First-principles data

According to optB88-vdW, SrTe [P63/mmc, #194] (under 6 GPa) has a lowest zone-center optical phonon frequency (negative if imaginary) of 102.0 cm^-1.